{"compound": "Nb2ZnAl3", "space_group": "P63/mmc", "method": "r2SCAN meta-GGA", "field gradient Vzz (Nb) [×10²¹ V/m²]": -4.49, "field gradient's asymmetry (Nb)": 0.00, "quadrupole coupling size (Nb) [MHz]": 34.7, "highest NQR line (Nb) [MHz]": 5.79, "field gradient Vzz (Zn) [×10²¹ V/m²]": 2.13, "field gradient's asymmetry (Zn)": 0.00}
{"compound": "Sc₄GaAsSe₂", "space_group": "P2/m", "method": "r2SCAN meta-GGA", "mean Bader charge (Sc) [e]": 1.60, "mean Bader charge (Ga) [e]": -1.76, "mean Bader charge (As) [e]": -1.79, "mean Bader charge (Se) [e]": -1.43}
{"compound": "TlC₃ON₃", "space_group": "C2/c", "method": "r2SCAN meta-GGA", "energy above hull [meV/atom]": 579, "cohesive energy [eV/atom]": 5.00, "density [g/cm³]": 3.88, "formation energy with spin-orbit coupling [eV/atom]": 0.289}
{"compound": "BaAsSe₂F", "space_group": "P1̄", "method": "HSE06 hybrid DFT", "computed band gap [eV]": 2.18}
{"compound": "Sr₂GeAsP", "space_group": "P2₁/m", "method": "r²SCAN+rVV10", "plasma frequency [eV]": 3.10, "rms Fermi velocity [×10⁵ m/s]": 6.01, "resistivity times mean free path [×10⁻¹⁶ Ω m²]": 34.3, "lowest plasma frequency [eV]": 0.77, "highest plasma frequency [eV]": 5.00, "resistivity times mean free path along best axis [×10⁻¹⁶ Ω m²]": 14.1}
{"compound": "PdAg₂Zn₆", "space_group": "P6̄2m", "method": "r2SCAN meta-GGA", "bulk modulus [GPa]": 106}
{"compound": "Y2RhGa8", "space_group": "P4/mmm", "method": "r2SCAN meta-GGA", "unscreened plasma energy of free electrons [eV]": 5.31, "least unscreened plasma energy over polarisations [eV]": 3.73, "lowest plasmon [eV]": 14.42, "plasmonic quality −ε1/ε2 at 633 nm": 0.27, "sunlight absorbed by an opaque piece [%]": 34, "daylight through a 10 nm film [%]": 17}
{"compound": "Gd₂Pd₆Si", "space_group": "R3̄m", "method": "r2SCAN meta-GGA", "electrons per atom (filled shells, Si 3p)": 2.8, "band centre from the Fermi level (filled shells, Si 3p) [eV]": -4.27}
{"compound": "Ba3Mg2Cu2Sb4", "space_group": "P-3m1", "method": "r²SCAN+rVV10", "bulk modulus [GPa]": 46}
{"compound": "Y₆IrBr₁₀", "space_group": "P1̄", "method": "r²SCAN+rVV10 shifted to the HSE06 gap", "computed onset above band gap [eV]": 0.10, "onset of direct absorption at 10 per μm [eV]": 1.75, "direct absorption at 589 nm [per μm]": 16, "efficiency of an ideal solar cell 0.5 μm thick by direct absorption [%]": 9.0}
{"compound": "V2FeIr9", "space_group": "P4/mmm", "method": "r2SCAN meta-GGA", "states at the Fermi level [per eV per atom]": 0.64}
{"compound": "Ca₂NbPt₃Si₄", "space_group": "P4̄m2", "method": "r2SCAN meta-GGA", "permittivity at 633 nm (ε1)": 2.8, "permittivity at 633 nm (ε2)": 23}
{"compound": "Ba₆PdAg₂N", "space_group": "P2₁/c", "method": "r2SCAN meta-GGA", "mean Bader charge (Ba) [e]": 1.07, "mean Bader charge (Pd) [e]": -1.51, "mean Bader charge (Ag) [e]": -1.52, "mean Bader charge (N) [e]": -1.87}
{"compound": "SrLaIn₂", "space_group": "Pmmm", "method": "r2SCAN meta-GGA", "field gradient Vzz (Sr) [×10²¹ V/m²]": 1.83, "field gradient's asymmetry (Sr)": 0.90, "quadrupole coupling size (Sr) [MHz]": 13.5, "highest NQR line (Sr) [MHz]": 2.09, "field gradient Vzz (La) [×10²¹ V/m²]": 6.91, "field gradient's asymmetry (La)": 0.96}
{"compound": "La₄AgCu₆S₁₀", "space_group": "P1̄", "method": "r2SCAN meta-GGA", "bulk modulus [GPa]": 75}
{"compound": "InMo₃Se₃", "space_group": "P6₃/m", "method": "r²SCAN+rVV10", "permittivity at 633 nm (ε1)": 26, "permittivity at 633 nm (ε2)": 9.3}
{"compound": "LuBiO3", "space_group": "C2/c", "method": "r2SCAN meta-GGA", "hole mass (at 14° from the normal to the bc plane) [m_e]": 3.0, "hole mass (at 14° from c) [m_e]": 6.5, "hole mass (along b) [m_e]": 9.6}
{"compound": "Fe3InSn2", "space_group": "P6/mmm", "method": "r2SCAN meta-GGA", "bulk modulus [GPa]": 98}
{"compound": "VRuBi", "space_group": "P4/nmm", "method": "r²SCAN+rVV10", "volume [Å³ per atom]": 18.4}
{"compound": "Fe3Rh12Ga", "space_group": "P4/mmm", "method": "r2SCAN meta-GGA", "states at the Fermi level [per eV per atom]": 0.82}
{"compound": "potassium auride", "space_group": "Pm3̄m", "method": "HSE06 hybrid DFT", "computed band gap [eV]": 0.00}
{"compound": "SrPtGe", "space_group": "P6̄m2", "method": "r2SCAN meta-GGA", "nearest neighbours (Pt–Ge) [Å]": 2.46, "nearest neighbours (Sr–Pt) [Å]": 3.37}
{"compound": "Tl₂(HF₂)F", "space_group": "Immm", "method": "r²SCAN+rVV10", "electron mass within layers [m_e]": 0.62, "electron density of states mass [m_e]": 0.87, "effective density of conduction states at 300 K [per cm³]": 2e+19, "distance to the next conduction band [eV]": 0.09, "hole mass [m_e]": 1.7, "hole mass within layers [m_e]": 1.1}
{"compound": "BaNb(PO₄)₂", "space_group": "C2/m", "method": "r2SCAN meta-GGA", "elastic constant (C11) [GPa]": 79.1, "elastic constant (C12) [GPa]": 49.9, "elastic constant (C13) [GPa]": 27.7, "elastic constant (C22) [GPa]": 162, "elastic constant (C23) [GPa]": 76.4, "elastic constant (C33) [GPa]": 107}